Computed values

HISS run on Cs2NiBr5 [I4mm, tetragonal], (100) surface, t_film = 11.3 Å (remark: doubtful: it includes the strain energy of another functional's geometry) finished: E_surf = 0.10 J/m^2
HISS run on Pd7SnGe2 [I4/mmm, tetragonal], (100) surface, t_film = 6.0 Å (remark: doubtful: it includes the strain energy of another functional's geometry) finished: E_surf = 1.22 J/m^2
PBEsol run on Sc6ZnTe2 [P-62m, hexagonal], (10-10) surface, t_film = 6.7 Å finished: E_surf = 1.05 J/m^2
PBEsol run on Sc4Ir2Pt [R-3m, rhombohedral], (10-11) surface, t_film = 11.5 Å finished: E_surf = 1.81 J/m^2
HSE06 run on hcp Ba [P63/mmc], (0001) surface, 7.1 Å film (remark: doubtful: it includes the strain energy of another functional's geometry) finished: E_surf = 0.29 J/m^2
SevenNet-0+D3(BJ) (machine-learned potential) run on SrSbO2Cl [Cmcm, orthorhombic], (100) surface, t_film = 5.6 Å finished: E_surf = 0.93 J/m^2
PBEsol run on VHf2NbC4 [C2/m, monoclinic], (010) surface, t_film = 4.7 Å finished: E_surf = 3.60 J/m^2
rev-vdW-DF2 run on NbW4Mo2 [Fmm2, orthorhombic], (010) surface, t_film = 8.9 Å (remark: doubtful: it includes the strain energy of another functional's geometry) finished: E_surf = 3.31 J/m^2
SevenNet-l3i5 (machine-learned potential) run on NbCo2B2 [Cmc2_1, orthorhombic], (010) surface, t_film = 9.5 Å finished: E_surf = 2.77 J/m^2
PBEsol run on CaMnSb2 [P4/nmm, tetragonal], (101) surface, t_film = 7.9 Å (remark: not the ground state) finished: E_surf = 0.59 J/m^2
PBEsol run on Sr2NiH5 [I4mm, tetragonal], (100) surface, t_film = 10.3 Å finished: E_surf = 0.76 J/m^2
PBEsol run on HfCu2In [Fm-3m], (110) surface, 6.7 Å film finished: E_surf = 1.67 J/m^2